Task: estimate the harmonic transition-state theory on r2SCAN+rVV10//rev-vdW-DF2 result for the reaction MoH2(Cp)* → MoH2* + (Cp)* on Mo(111) (remark: the same calculation in rev-vdW-DF2 missed its lab check on barriers).
Answer: log10 k<sub>f</sub>(200 °C) in s⁻¹ 4.4, log10 k<sub>f</sub>(300 °C) in s⁻¹ 5.9, log10 k<sub>f</sub>(400 °C) in s⁻¹ 6.9 and log10 of the reverse reaction rate per site in s⁻¹ at unit coverages and 300 °C 6.2